## PbSe$_{4}$Sn$_{3}$ [No. 221]
TPSS results
ΔE$_{mix}$ vs. Fm$\bar{3}$m PbSe and Fm$\bar{3}$m SnSe: 5.471 meV per atom

## ordered TiSi$_{0.5}$Ge$_{0.5}$ [No. 31]
DFT (r2SCAN) results
volume per atom: 15.4 Å³/atom

## (11$\bar{2}$0) GeN$_{2}$Zn surface [No. 160], 4.8 Å film
vdW-DF2 results
ionization potential: 5.87 eV

## Sb$_{2}$Se$_{2}$Te [No. 160], sheet, 3 layers
PBE+D3(BJ) results
remark: doubtful
conduction band minimum below the vacuum level: 5.29 eV

## InSc$_{3}$, (111) film, about 8 Å thick
DFT-PBEsol results
work function: 3.81 eV

## RbLi6BiO6 [R-3m], neutral O vacancy, 28-atom cell, from the pure elements
DFT-PBE results
remark: doubtful
formation energy: 3.08 eV

## Mo$_{2}$Te$_{8}$TiW [No. 6], sheet, 2 layers
PBE+D3(BJ) results
mean nearest-neighbour distance: 2.734 Å
thickness d from the bottommost to the topmost atom: 23.81 Å
mean interlayer d-spacing: 13.15 Å

## (11$\bar{2}$0) Pb$_{3}$S$_{2}$Se$_{3}$Sn$_{2}$ surface [No. 166], 8.6 Å film
SevenNet-0 (machine-learned potential) results
E$_{surf}$: 0.16 J/m²

## ZnWO4 [P2/c], P substituting for O (2-fold site), 1 in 16
r²SCAN+rVV10 results
total magnetization of the cell: 1 μB
max. atomic spin moment m$_{s}$: 0.316 μB

## (11$\bar{2}$0) ordered HgS$_{0.5}$Se$_{0.5}$ surface [No. 156], 8.5 Å film
SCAN results
calculated band gap: 1.05 eV

## MgO$_{3}$Si [No. 12], substitutional nitrogen on the oxygen site (site 2 of 3), 1 in 18
DFT (LDA) results
substitutional energy: 5.93 eV

## CsRbO2 [Imm2], (100) surface, 6.3 Å film
DFT-PBEsol results
E$_{surf}$: 0.42 J/m²

## C$_{2}$Hf$_{3}$N$_{4}$Ti$_{3}$ [No. 8]
DFT (r2SCAN) results
a-axis length: 10.41 Å
cell length b: 3.134 Å
c: 8.886 Å

## NbO [Pm-3m], (110) surface, 4.0 Å film
DFT (r2SCAN) results
work function: 3.07 eV

## (110) ordered Hf$_{0.5}$Ti$_{0.5}$Si surface [No. 11], 9.0 Å film
DFT (r2SCAN) results
remark: doubtful: it includes the strain energy of another functional's geometry
E$_{surf}$: 2.19 J/m²

## monoclinic P$_{2}$W
optB88-vdW results
average DOS within approximately ±0.2 eV of the Fermi level: 0.309 states/eV per atom

## GaYO3 [R-3c]
hybrid DFT (HSE06) results
calculated band gap: 5.41 eV

## (110) CuAu-I-type MnPt surface, 10.1 Å film
DFT (LDA) results
remark: not the ground state; doubtful: it includes the strain energy of another functional's geometry
E$_{surf}$: 2.19 J/m²

## (001) MnP-type GePt surface, 9.1 Å film
r²SCAN+rVV10 results
average DOS within approximately ±0.2 eV of the Fermi level: 0.399 states/eV per atom

## PtZnSn2 [P-3m1]
PET-OMAD-S (machine-learned potential) results
remark: without LO-TO splitting
top zone-centre optical mode: 225 cm-1

## 3C-CSi
DFT (r2SCAN) results
a-axis length: 4.354 Å
experimental value: a = 4.36 Å (3C, 298 K)

## Hf$_{2}$N$_{4}$NbTa [No. 25]
MACE-MPA-0 (machine-learned potential) results
volume per atom: 11.2 Å³/atom

## (11$\bar{2}$0) BiSb surface [No. 160], 11.0 Å film
DFT (LDA) results
ionization potential: 4.57 eV

## (100) B19 IrMo surface [No. 51], 6.7 Å film
PET-MAD-S 1.6 (machine-learned potential) results
E$_{surf}$: 2.94 J/m²

## Zn5S3Se2 [R3m], Ga substituting for Zn (site 4 of 5), 20% Ga
r²SCAN+rVV10 results
calculated largest energy gap near the Fermi level: 1.058 eV
calculated energy of the lowest unoccupied state relative to the highest occupied state: 0.000 eV

## Ge$_{3}$Hf$_{3}$N$_{8}$ [No. 44], substitutional carbon on the nitrogen site (next to 2 Ge and 2 Hf), 3.12% C
DFT (r2SCAN) results
total magnetization of the cell: 1 μB
max. atomic spin moment m$_{s}$: 0.397 μB

## C40 NbSi2 [P6222]
rSCAN results
remark: doubtful: it includes the strain energy of another functional's geometry
ΔE$_{f}$: -0.53 eV atom⁻¹
experimental value: formation enthalpy = -32.1 kcal/mol (298 K)

## BC2N [P2221], (110) surface, 12.8 Å film
DFT-PBE results
conduction band minimum below the vacuum level: 5.16 eV

## Cs5RbAu2Ge8 [Pm]
DFT-PBEsol results
volume per atom: 34.5 Å³/atom

## MoS$_{3}$TeTi [No. 156]
vdW-DF2 results
remark: doubtful
spin polarisation in the vicinity of the Fermi level: 7.33 %

## GeSb$_{2}$SeTe$_{3}$ [No. 160]
r²SCAN+rVV10 results
calculated direct band gap: 0.380 eV

## BaSrAu4O8 [I-4]
MACE-MPA-0 (machine-learned potential) results
volume per atom: 15.4 Å³/atom